Computed values

Within r²SCAN+rVV10, TiNi3Te5 [P6_3mc, #186] is found to have an atomic volume of 20.5 Å3/atom. Within r2SCAN meta-GGA, GaMoSc2 [Fm-3m, #225] is found to have an elastic shear modulus of 47 GPa and a Young modulus of 123 GPa. ScMg3N3 [P6_3/mcm, #193] was studied in r2SCAN meta-GGA, where its density equals 2.89 g/cc, its formation energy with respect to competing phases equals 296 meV per atom and its cohesive energy equals 4.35 eV/atom. MgCrC2O6 [C2, #5] was studied in r²SCAN+U+rVV10, where its magnetic moment per atom equals 0.00 μ_B/atom. VSnO2 [P-3, #147] was studied in r²SCAN+U+rVV10, where its atomic volume equals 16.6 Å3/atom. Within r2SCAN meta-GGA, KCN [P4mm, #99] is found to have an atomic volume of 19.9 Å3/atom. Within r2SCAN meta-GGA, Hf2Ti2Pd [I4/mmm] is found to have a density of 10.01 g/cc, a formation energy with respect to competing phases of 39 meV per atom, a cohesive energy of 5.51 eV/atom and a D(EF) of 0.88 per eV per atom. Within r2SCAN meta-GGA, GaAuTi2 [I4/mmm, #139] (remark: the magnetic order is undecided) is found to have a maximum local magnetic moment of 0.78 μ_B, a magnetization of 0.34 T, a magnitude of the spin polarisation P at the Fermi energy of 35 % and a FM stabilisation energy against the most favourable competing order of 2 meV per magnetic atom. Within HSE06 hybrid DFT, MgEuCsF6 [Imma, #74] is found to have a calculated min. direct gap of 4.59 eV. Within r2SCAN meta-GGA, CoHf2SrP4 [P6_3mc, #186] is found to have a heat of formation of -1.10 eV/atom. BaZn3O4 [P3121] was studied in r2SCAN meta-GGA, where its magnetic moment per atom equals 0.00 μ_B/atom. Within r²SCAN+rVV10, Sn3CaSe4 [Pm-3m, #221] is found to have a density of 5.55 g/cc, a formation energy with respect to competing phases of 34 meV per atom, a cohesive energy of 3.84 eV/atom and a D(EF) of 0.01 per eV per atom. Within r2SCAN meta-GGA, BaVSe4 [P31c] (no spin) is found to have an atomic volume of 26.0 Å3/atom. Zn2Lu2O5 [P6_3/mmc, #194] was studied in r2SCAN meta-GGA, where its atomic volume equals 13.5 Å3/atom. Within r2SCAN meta-GGA, the CuK2CsGe4(101) surface [Pnma, #62] is found to have an E_surf of 0.35 J m⁻². ZrMn5O8 [C222_1, #20] was studied in r2SCAN meta-GGA, where its magnetic moment per atom equals 0.00 μ_B/atom.